Computed values

formation of [RhCl₄(H₂O)₂]⁻ from [RhCl₃(H₂O)₃] and Cl⁻ in water with release of H₂O
functional: r²SCAN-D4/SMD//B3LYP-D4 with 12 explicit outer waters
remark: the same calculation in ωB97M-V/SMD missed its lab check; the method's mean absolute error on like measurements is 2.9 log units
log10 of the association constant at 25 °C: -3.4

reaction of [V(H₂O)₆]³⁺ with C₂H₃O₂⁻ in water to give [V(C₂H₄O₂)(OH)(H₂O)₄]²⁺ and H₂O, ligand, in any protonation state: acetate
functional: ωB97M-V/SMD//B3LYP-D4 with 12 explicit outer waters
remark: this method missed its lab check; the method's mean absolute error on like measurements is 2.5 log units
log10 of the association constant at 25 °C: 2.4
standard Gibbs energy of reaction (ΔrG°) at 25 °C: -13.9 kJ/mol